Within hybrid DFT (HSE06), an O vacancy in amorphous In-Ga-Zn oxide (In:Ga:Zn = 2:1:1) (171-atom sample no. 2) (remark: a learned potential made the glass; not checked against measurements; corrected for the glass's own relaxation) is found to have a long-range E_m from the lowest-energy site in the +2 charge state of 1.06 eV.